Simulation summary

formula & space group & system & functional & remark & result \\
\hline
(001)-oriented tetragonal SrTiO3 with a clean SrO-terminated surface & - & etch step CF4(g) → CF3 (on 1 O and 1 Sr) + F (on 4 Sr and 1 Ti), with the surface's Ti-O, Sr-O and Sr-O parted (CF4 breaking its C-F bond), 1.21 nm^2 surface supercell & transition-state theory on HSE06-D3(BJ)//r2SCAN+rVV10 & not checked against measurements & log10 of the rate per vacant site in s⁻¹ for barrier crossing from the gas phase, 1 Torr and 25 °C -23.5; log10 of the rate per vacant site in s⁻¹ for barrier crossing from the gas phase, 1 Torr and 250 °C -12.4; log10 of the rate per vacant site in s⁻¹ for barrier crossing from the gas phase, 1 Torr and 600 °C -6.2; log10 of the first-order rate constant in s⁻¹ for reaction of the adsorbed reactant at 25 °C -17.1; log10 of the first-order rate constant in s⁻¹ for reaction of the adsorbed reactant at 250 °C -4.6; log10 of the first-order rate constant in s⁻¹ for reaction of the adsorbed reactant at 600 °C 2.2 \\
Y2O3 in the amorphous state & - & one He atom, lowest-energy solute site in one amorphous cell, centred 2.46 Å from the nearest atom of the solute-free host, minimum solute–host separation r(He–O) = 2.59 Å & PBE0-D3(BJ) on r2SCAN+rVV10 geometries & not checked against measurements; a learned potential made the glass & dissolution energy (referenced to the free gas, negative if favorable) 0.15 eV \\
diffusion of the pair of substitutional P and a vacancy on Al sites along the Σ5 (310)[001] symmetric tilt grain boundary in L12 Al3Sc & - & - & r²SCAN & not checked against measurements & [001] migration barrier 1.87 eV; [1-30] migration barrier 2.09 eV; migration barrier along the easiest direction, referenced to bulk 0.58 eV; migration barrier in the easiest direction minus the bulk's, plus the segregation energy -1.52 eV \\
Ca and Sn co-doped wurtzite AlN (25% and 25% of cation sites, respectively) & - & cell and ions relaxed to zero stress, single Al24Ca12Sn12N48 SQS cell & GGA-PBEsol & the same calculation in HSE06 missed its lab check & computed bandgap (counting any defect levels) 0.4 eV \\
Zn-doped BAs (F-43m, 6.25% of B sites substituted, 2.3×10²¹ cm⁻³) & - & periodic neutral impurities, r2SCAN lattice of the undoped host, spin-orbit coupling neglected & TASK on r2SCAN geometries & not checked against measurements; the Fermi level is uncertain & height of the valence-band maximum (VBM) above the Fermi energy 0.589 eV; energy difference between the conduction band edge and the Fermi level (E_c − E_F) 1.941 eV \\
o-Hf0.5Zr0.5O2(100) on a-SiO2 & - & Zr atom (bonded to 1 H at 1.88 Å and 8 O at 2.11 to 2.62 Å; bonded to the added H; 4.0 Å into the orthorhombic Hf0.5Zr0.5O2 from the interface) at interstitial H (charge -1; 4.2 Å into the orthorhombic Hf0.5Zr0.5O2 from the interface) in a stack & r2SCAN ΔSCF on HSE06 geometries & atoms' shifts narrowly missed their lab check; one small model of the interface; the alloy is an ordered stand-in & change in the same atom's Zr 3d binding energy on introducing the defect -0.55 eV \\
α-PdCl2(110) & - & reaction Pd(N2H4)* + 2 Cl* → Pd vacancy + PdCl2(N2H4)(g) at a top Pd atom (originally bonded to 4 Cl), 1.55 nm^2 surface supercell & HSE06-D3(BJ)//r2SCAN+rVV10 & not checked against measurements & energy to desorb the etch product 4.13 eV \\
amorphous In-Ga-Zn-O (In:Ga:Zn = 1:4:1) & - & Ga atom (bonded to 4 O; 3.49 Å from the defect) at an O vacancy holding one H (charge -1; as H on metal; the missing O was bonded to 1 In, 1 Ga and 1 Zn; nearest metals Ga at 1.7 Å, In at 2.0 Å, Zn at 2.2 Å, Ga at 3.2 Å and Ga at 3.7 Å) & LAK on r2SCAN geometries & such values missed their lab check; a learned potential made the glass; metals trap two of the electrons, and in HSE06 such forms are almost never as stable as charge +1 & ⁷¹Ga quadrupole coupling constant (C_Q) -14.7 MHz \\
Si vacancy near the SiO2/4H-SiC(1-100) interface & - & 0.2 Å deep in the 4H-SiC at interface 2, bonded to 3 C atoms and 1 O atoms & HSE06 & one site in one model; a metastable level; a broken-symmetry spin state; this method missed its lab check & optical transition level for charge -1 → -2 above E_V of 4H-SiC 2.64 eV; Franck-Condon shift in the final state of the -1 → -2 charge transition 0.44 eV; optical transition level for charge -2 → -1 above E_V of 4H-SiC 1.75 eV; Franck-Condon shift in the final state of the -2 → -1 charge transition 0.44 eV; mass-weighted atomic displacement on charge capture or emission, ΔQ (-1/-2) 2.7 amu^½ Å \\
V_O+2H complex in a-InGaO (In:Ga = 1:2) & - & mean of the values at the individual sites & HISS + transition-state theory with r2SCAN prefactors & a learned potential made the glass; not checked against measurements; only 4 of 8 sites gave a value; a larger cell would probably lower r2SCAN's barrier at some sites & log10 k, k in s⁻¹, for the lowest-barrier conversion of two H on metals into H2, charge state 0, 100 °C -10.6; log10 k, k in s⁻¹, for the lowest-barrier conversion of two H on metals into H2, charge state 0, 250 °C -3.7; log10 k, k in s⁻¹, for the lowest-barrier conversion of two H on metals into H2, charge state 0, 400 °C 0.2 \\
amorphous In-Ga-Zn-O (In:Ga:Zn = 2:1:2) & - & In atom (with a share of the trapped electrons; neighbours O at 2.21, 2.22, 2.34 and 2.64 Å; nearest metal Ga at 3.09 Å; 1.89 Å from the defect) at an O vacancy (charge 0; the missing O was bonded to 2 In and 1 Zn; nearest metals In at 1.9 Å, Zn at 2.3 Å, Zn at 2.6 Å, In at 2.7 Å and Zn at 3.2 Å) & HSE06 ΔSCF on r2SCAN geometries & not checked against measurements; a learned potential made the glass; it may ionize in a larger cell & XPS chemical shift ΔE_b of the In 3d level relative to its mean in the defect-free film -0.86 eV \\
RuAl(110) with 4.0 F per nm² on its terrace & - & etch step *RuF2 + *F → RuF3(g) (the Ru is an adatom, and takes F from the terrace), 1.00 nm² cell & RPBE//r2SCAN+rVV10 & not checked against measurements; a structure isn't fully relaxed; its electronic state is in doubt; r2SCAN+rVV10's magnetism here may be an artefact; the open-shell product is less sure & ΔE_rxn including desorption of the products 3.74 eV; energy change on desorption of the gaseous product 2.96 eV; desorption energy of the gaseous product from its lowest adsorbed form found 3.83 eV \\
hydroxylated α-cristobalite SiO2(101) (single silanols, 4.9 OH/nm²) & - & Ni atom (in C5H5Ni; bonded to 5 C, and to O of the surface) of the adsorbed product of the step O-H* + NiCp2 → O-Ni(C5H5)* + CpH, 0.61 nm⁻² coverage & r2SCAN on r2SCAN+rVV10 geometries & the product may have lower forms; less sure, as electrons probably drifted into a level that the hole pulls down & Ni Bader charge (core-hole state, incl. hole charge) 0.87 e; Ni atomic spin moment (core-hole state) 0.42 Bohr magnetons; number of electrons gained by the adsorbate on core-hole formation from Bader analysis, which overestimates the charge transfer 0.25 \\
amorphous In-Ga-Zn-O (In:Ga:Zn = 2:1:3) & - & O atom (of a hydroxyl; neighbours Ga at 1.90 Å (which has 4 O), In at 2.61 Å (6 O); H at 0.984 Å; 0.98 Å from the defect) at interstitial H (charge +1; as a hydroxyl; nearest metals Ga at 2.4 Å, In at 2.6 Å, In at 2.7 Å, In at 2.8 Å and In at 3.1 Å) & r2SCAN with half a core hole & such values missed their lab check; a learned potential made the glass & oxygen K-edge absorption threshold shift ΔE relative to the same atom in the absence of the defect 1.87 eV; O K-edge XAS centroid shift vs. the same atom in the defect-free structure 1.46 eV \\
adsorbate-free GaN(10-10) & - & etch step F2(g) → 2 F (each on 1 Ga) (F2 breaking its F-F bond), supercell cross-section 0.99 nm² & r2SCAN+rVV10 & not checked against measurements; a spin crossing wasn't calculated; no saddle was found & activation barrier with respect to the path's initial configuration 0.00 eV \\
amorphous In-Zn oxide (In:Zn = 2:1) & - & O atom (bonded to 1 In and 3 Zn; 3.24 Å from the defect) at an O vacancy with one H 2.8 Å away (charge -1; as H on metal; the missing O was bonded to 3 In; the metals nearest to the vacant site are In at 1.4 Å, Zn at 2.0 Å, Zn at 2.4 Å, In at 2.5 Å and Zn at 3.2 Å) & r²SCAN & not checked against measurements; a learned potential made the glass; the structure isn't a minimum in HSE06; it may ionize in a larger cell; metals trap two of the electrons, and in HSE06 such forms are almost never as stable as charge +1; without the cell's charged background, about 0.2 eV higher per unit of positive charge; with the core hole its sign may differ & initial-state ΔBE(O 1s) vs. the O mean in the defect-free film 0.44 eV; initial-state ΔBE(O 1s) vs. the same atom without the defect 0.13 eV \\
RuSi & Pm-3m & La diffusion by exchange with a vacancy, Ru sublattice, paired with V_Ru, rich limits at the elemental references or the onset of spontaneous vacancy formation, other compounds not considered & r²SCAN & this method missed its lab check; an upper bound; diffusion in real samples may be far faster & Ru-rich activation energy for diffusion via equilibrium vacancies 3.00 eV; Si-rich activation energy for diffusion via equilibrium vacancies 2.73 eV \\
interstitial O atom near the interface of a HfO2 layer on Ge(001) & - & 1.1 Å into the Ge from interface 1, the upper (001) face of Ge against HfO2, bonded to 2 Ge at charge +2, bonded to 1 Ge + 1 Hf at charge -2 & HISS & one site in one model; shallow levels aren't counted; includes a wider rearrangement of the stack & stable charge state q for E_F = E_V (Ge) 2 e; q(E_F = E_C), Ge 0.00 e \\
zinc-blende GeSi & - & substitutional Mg on the Si site, RTA solution at 300 K, ordered approximant, uncharged defects at 1 x 10^20/cm3, 2 unpaired e⁻ per defect & HSE06 (partly with r2SCAN force constants) + T-matrix and Boltzmann transport & the same calculation in r2SCAN missed its lab check; leaves out scattering by the defect's spin or reorientation; the change in the bonds probably reaches beyond the atoms calculated; rough, as its electronic state depends on the k-points; the real, disordered material conducts heat much less well & ν at 50% cumulative κ_L 1.3 THz; Λ_ph at 50% cumulative κ_ph 870 nm \\
WS2 & - & W PKA, 2H form, one trajectory with 15.7 eV transferred to an atom bound to 6 sulfur atoms, supercell of 150 atoms at 0 K on the r2SCAN+rVV10 lattice, initial momentum approx. 3° off [0001] and 48° off the direction toward a bonded neighbour, its line passing 0.2 Å from the S site 4.7 Å further on & r2SCAN molecular dynamics & - & instantaneous KE of the primary recoil (t = 10.93 fs) 13.10 eV; instantaneous KE of the primary recoil (t = 13.96 fs) 11.76 eV; instantaneous KE of the primary recoil (t = 20.58 fs) 8.86 eV; instantaneous KE of the primary recoil (t = 28.28 fs) 6.35 eV; instantaneous KE of the primary recoil (t = 45.9 fs) 3.54 eV; instantaneous KE of the primary recoil (t = 61.82 fs) 2.22 eV \\
reactant adduct in the vapor-phase protolysis step AlCl3 + PH3 → Al(PH2)Cl2 + HCl & - & singlet spin state & r2SCAN-D4//ωB97X-D3(BJ) & not checked against measurements & H_rel (298 K, separated reactants as zero) -80.6 kJ mol⁻¹ \\
amorphous InGaZnO4 with 6.9 OH per nm² & - & band of the twist of SiH2 bonded to N and O (mixed with the C-C stretch of CH3 bonded to C; one mode per cell) at the reacting site before the step O-H* + O-SiH2(NHtBu)* → (O)2SiH2* + tBuNH2 (earlier: SiH2(NHtBu)2 binds at O-H and loses NHtBu as tBuNH2), 1.2 nm² cell & r2SCAN+rVV10 & such values missed their lab check in r2SCAN+rVV10; one small patch, and a learned potential made the glass & harmonic normal-mode frequency 810 cm^-1 \\
gas-phase oxidative addition MoCp2 + CH3OH → MoH(CH3O)Cp2 & - & - & transition-state theory with Eckart tunneling on r2SCAN-D4//ωB97X-D3(BJ) & the same calculation in ωB97M-V missed its lab check on rates; needs a change of spin, so may be far slower; another path, which needs no crossing of spins, may set the rate; may be far slower at low pressure & singlet-channel log₁₀[k_∞(200 °C)/(cm³ molecule⁻¹ s⁻¹)] -18.1 \\
CH3 on the methylcyclopentadienyl-modified Rh(111) slab (initial MeCp surface density 1.9 per nm²) & - & cell cross-section 1.57 nm^2 & rev-vdW-DF2 & - & shortest C-Rh distance (adsorbate C, surface Rh) 2.09 Å; internal C-H bond length of the adsorbate 1.10 Å \\
4H-SiC & P63mc & Ti interstitial, 4H polytype, charge +2, 2 unpaired electrons, no free-carrier scattering, 1e20 defects/cm³ & PBEsol (partly with r2SCAN force constants) + T-matrix and Boltzmann transport & the same calculation in r2SCAN missed its lab check on dopants that give free carriers; the defect's scattering is probably a little low; leaves out scattering by the defect's spin or reorientation; from a small supercell, whose images affect the defect strongly; the force constants are rough & average rate of phonon scattering by defects at 2 THz 0.35 ns⁻¹; average rate of phonon scattering by defects at 3 THz 2.0 ns⁻¹; average rate of phonon scattering by defects at 4 THz 7.7 ns⁻¹; average rate of phonon scattering by defects at 6 THz 150 ns⁻¹; average rate of phonon scattering by defects at 8 THz 130 ns⁻¹; average rate of phonon scattering by defects at 12 THz 170 ns⁻¹ \\
BN & F-43m & B PKA, 184-atom simulation box at 0 K, 4 bonded N neighbours, impulse along [0.27 -0.77 1] at 48° to the direction towards one of them, B atom 2.5 Å forward along the recoil axis and 0.6 Å off it & r2SCAN molecular dynamics & not checked against measurements; from the kinematics of one head-on collision with a free atom & minimum incident Xe ion energy to transfer the threshold displacement energy (any surviving defect) 398 eV; minimum incident electron energy to transfer the threshold displacement energy (any surviving defect) 397 keV \\
a single Mo adatom on Al(111) with Zr in a quarter of its top layer & - & - & transition-state theory on RPBE with r2SCAN+rVV10's prefactor & not checked against measurements; a lower route may have been missed; the adatom is metastable, as it's lower once it enters or rearranges the surface; functionals disagree on its spin; the added element's arrangement is assumed; the prefactor is assumed, and may be tenfold off & rate per path of the adatom exchange mechanism with a surface-layer atom at 25 °C 55000 s⁻¹; rate per path of the adatom exchange mechanism with a surface-layer atom at 100 °C 1.9e+06 s⁻¹; rate per path of the adatom exchange mechanism with a surface-layer atom at 250 °C 1.1e+08 s⁻¹; rate per path of the adatom exchange mechanism with a surface-layer atom at 400 °C 1e+09 s⁻¹ \\
ZnTe & - & vacancy-vacancy pair (v_Zn–v_Zn), most stable geometry for each charge state & r²SCAN & the pair may not be bound; not checked against measurements & (3-/4-) level relative to the valence band maximum 1.46 eV; pressure coefficient of the (-3/-4) transition level relative to the valence band maximum 16 meV/GPa; rate of change with pressure of E_C − E_T for the (-3/-4) level 85 meV/GPa \\
rhombohedral InGaZnO4 (R3m) with P substituting for 11.1% of the In (1.4×10²¹ dopants per cm³) & - & ordered uncharged dopants of point symmetry m, crystal with separate gallium and zinc layers, r2SCAN-optimized lattice of the undoped material, spin-orbit effects ignored & HSE06 on r2SCAN geometries & not checked against measurements; another form is close in energy, and other methods may prefer it; one dopant per cell can't show mixed charge states & ratio of free-carrier concentration in the host bands to dopant concentration 0.00 \\
single Zr adatom at a densely packed step edge of Ta(110) & - & - & RPBE & the same calculation in r2SCAN+rVV10 missed its lab check on barriers & E_a for hopping on the upper terrace 0.259 eV; edge-diffusion activation barrier at the lower step edge (hop mechanism) 0.316 eV; E_hop for descent over the step (from the upper edge) 1.482 eV; Schwoebel barrier for hopping over the step edge (descent saddle less terrace saddle) 1.212 eV; step-descent barrier by exchange, from the upper step edge 0.551 eV; additional step-edge barrier for exchange descent, taken as descent saddle energy minus terrace saddle energy 0.282 eV \\
adsorbate-free RuO2(110) & - & etch step CHF3(g) → CHF2 (on 1 O and 1 Ru) + F (on 1 Ru) (CHF3 breaking its C-F bond), 1.18 nm^2 surface supercell & transition-state theory on rev-vdW-DF2//r2SCAN+rVV10 & not checked against measurements; its electronic state is in doubt; r2SCAN+rVV10's magnetism here may be an artefact & log10 of the rate per vacant site in s⁻¹ for barrier crossing from the gas phase, 1 Torr and 25 °C -14.2; log10 of the rate per vacant site in s⁻¹ for barrier crossing from the gas phase, 1 Torr and 250 °C -7.6; log10 of the rate per vacant site in s⁻¹ for barrier crossing from the gas phase, 1 Torr and 600 °C -3.8; log10 of the first-order rate constant in s⁻¹ for reaction of the adsorbed reactant at 25 °C -11.7; log10 of the first-order rate constant in s⁻¹ for reaction of the adsorbed reactant at 250 °C -1.3; log10 of the first-order rate constant in s⁻¹ for reaction of the adsorbed reactant at 600 °C 4.3 \\
monoclinic HfO2 & P21/c & Si on Hf's site next to Sr on Hf's site, charge -1, spin 1/2, about C1 symmetry, nucleus: Hf with 7 O at 2.05 to 2.23 Å, 2.16 Å from the atom with the most spin & HSE06 & this charge is never the stable one; the isotropic part lacks core polarization & ¹⁷⁷Hf Fermi contact hyperfine interaction -9.69 MHz; axial part (A∥ − A_iso)/2 of the ¹⁷⁷Hf hyperfine tensor -0.49 MHz \\